Simulation summary

Calculations on tetragonal Co₃Ni (No. 139) with r2SCAN yield a modulus of elasticity in shear of 102 GPa, an E-modulus of 265 GPa, a Poisson's ratio ν of 0.30, a theoretical density of 9.14 g cm⁻³, a K of 217 GPa and a universal anisotropy index A^U of 1.8. With r2SCAN, we obtain for cubic Ni₄Sn₁₂Y (No. 204) a modulus of elasticity in shear of 28.9 GPa, an E-modulus of 77.6 GPa, a Poisson's ratio ν of 0.34, a theoretical density of 7.58 g cm⁻³, a K of 81.0 GPa and a universal anisotropy index A^U of 0.90. With r2SCAN, we obtain for hexagonal In₃Pd₂RhY₃ (No. 189) a modulus of elasticity in shear of 25.6 GPa, an E-modulus of 70.6 GPa, a Poisson's ratio ν of 0.38, a theoretical density of 7.91 g cm⁻³, a K of 96.7 GPa and a universal anisotropy index A^U of 0.95. Calculations on tetragonal CaGe₄Mn₄Y (No. 123) with r2SCAN yield a modulus of elasticity in shear of 49.8 GPa, an E-modulus of 122 GPa, a Poisson's ratio ν of 0.23, a theoretical density of 5.74 g cm⁻³, a K of 74.5 GPa and a universal anisotropy index A^U of 0.04. With r2SCAN, we obtain for orthorhombic Mg₈Pt₂Ru (No. 71) a modulus of elasticity in shear of 36.0 GPa, an E-modulus of 94.0 GPa, a Poisson's ratio ν of 0.31, a theoretical density of 5.81 g cm⁻³, a K of 80.2 GPa and a universal anisotropy index A^U of 0.57. With r2SCAN, we obtain for tetragonal Ru₂SnY₅ (No. 140) a modulus of elasticity in shear of 23.6 GPa, an E-modulus of 63.1 GPa, a Poisson's ratio ν of 0.34, a theoretical density of 6.27 g cm⁻³, a K of 61.4 GPa and a universal anisotropy index A^U of 0.67. With r2SCAN+rVV10, we obtain for triclinic C₉H₁₄O₄S (No. 2) a modulus of elasticity in shear of 5.7 GPa, an E-modulus of 14.9 GPa, a Poisson's ratio ν of 0.31, a theoretical density of 1.52 g cm⁻³, a K of 12.8 GPa and a universal anisotropy index A^U of 3.1. With r2SCAN, we obtain for hexagonal Ba₄F₁₄Zn₃ (No. 189) a modulus of elasticity in shear of 26.9 GPa, an E-modulus of 71.7 GPa, a Poisson's ratio ν of 0.33, a theoretical density of 5.19 g cm⁻³, a K of 70.3 GPa and a universal anisotropy index A^U of 0.05. Calculations on tetragonal AlFe₆Si (No. 123) with r2SCAN yield a modulus of elasticity in shear of 69.2 GPa, an E-modulus of 182 GPa, a Poisson's ratio ν of 0.32, a theoretical density of 6.86 g cm⁻³, a K of 164 GPa and a universal anisotropy index A^U of 3.9. With r2SCAN, we obtain for tetragonal Au₂RhZn (No. 123) a modulus of elasticity in shear of 52.1 GPa, an E-modulus of 142 GPa, a Poisson's ratio ν of 0.36, a theoretical density of 15 g cm⁻³, a K of 173 GPa and a universal anisotropy index A^U of 0.97. With r2SCAN, we obtain for Sm3NiAlS7 (P63) a modulus of elasticity in shear of 35.3 GPa, an E-modulus of 90.0 GPa, a Poisson's ratio ν of 0.27, a theoretical density of 4.98 g cm⁻³, a K of 66.5 GPa and a universal anisotropy index A^U of 0.19. With r2SCAN+U, we obtain for CrRhO4 (Cmmm) a modulus of elasticity in shear of 107 GPa, an E-modulus of 281 GPa, a Poisson's ratio ν of 0.31, a theoretical density of 6.08 g cm⁻³, a K of 242 GPa and a universal anisotropy index A^U of 3.1.